First-principles data

self-diffusion along the (210)[001] Σ5 symmetric tilt grain boundary of fcc Ir was studied in DFT-r2SCAN (remark: this method missed its lab check), where its formation energy of the Ir vacancy equals 1.32 eV and its formation energy of the Ir self-interstitial equals 2.03 eV.